Calculations on C_O point defect close to the interface of amorphous Al<sub>2</sub>O<sub>3</sub> on amorphous InGaZn<sub>4</sub>O<sub>7</sub> (0.3 Å into the amorphous Al2O3 from interface 1) with HISS (remark: one site in one model; a metastable level in HSE06; includes a wider rearrangement of the stack; the same calculation in HSE06 missed its lab check) yield a transition level above valence band of amorphous InGaZn4O7 (+4/+3) of 2.69 eV, a transition level above valence band of amorphous InGaZn4O7 (+3/+2) of 2.45 eV and a transition level above valence band of amorphous InGaZn4O7 (-1/-2) of 3.03 eV.
With DFT-HSE06, we obtain for C on O's site near the interface of amorphous HfO2 on amorphous InGaZn4O7 (3.7 Å into the amorphous InGaZn4O7 from interface 1) (remark: one site in one model; one charge is only metastable; includes a wider rearrangement of the stack; an unsure charge correction; this method missed its lab check) a transition level above valence band of amorphous InGaZn4O7 (+5/+4) of -1.83 eV.